Q: What does harmonic transition-state theory on optB88-vdW//rev-vdW-DF2 give for the reaction Rh(acac)(cod)* + O* → Rh(acac)* + cyclo[CH(O)CH2CH2CHCHCH2CH2CH]* on Rh(111) precovered with 7.6 O per nm² (1.57 nm² cell, acac: acetylacetonate, cod: 1,5-cyclooctadiene) (remark: the same calculation in rev-vdW-DF2 missed its lab check on clean surfaces' barriers; the layer rearranges into a higher form than its reference, and a lower one may exist; the layer has a lower arrangement that the search missed; the barrier may be too high, as the path starts above the reactants' lowest state; the search may have missed a lower arrangement of the layer; the barrier may be too low, as DFT didn't follow the whole path; DFT didn't follow the whole path; may be too fast, as any rise to the separated fragments isn't counted)?
A: The log10 of the site-normalized forward rate constant in s⁻¹ at unit coverages, 200 °C is -30.2, the log10 of the site-normalized forward rate constant in s⁻¹ at unit coverages, 300 °C is -22.9 and the log10 of the site-normalized forward rate constant in s⁻¹ at unit coverages, 400 °C is -17.8.

Q: What does harmonic transition-state theory on rev-vdW-DF2 give for the reaction Mo(CH2CHCH2)Cp(CO)2* + H* → Mo(CH2CHCH2)(CO)2* + CpH* on Mo(111) (remark: this method missed its lab check on barriers; the path may rise further; the barrier may be far too high, as the path may not begin at the reactant's lowest pose; only an estimate, as no saddle converged)?
A: The log10 of the site-normalized forward rate constant in s⁻¹ at unit coverages, 200 °C is -6.1, the log10 of the site-normalized forward rate constant in s⁻¹ at unit coverages, 300 °C is -2.7, the log10 of the site-normalized forward rate constant in s⁻¹ at unit coverages, 400 °C is -0.3 and the base-10 logarithm of the per-site reverse rate constant in s⁻¹ at 300 °C and unit coverages is -4.9.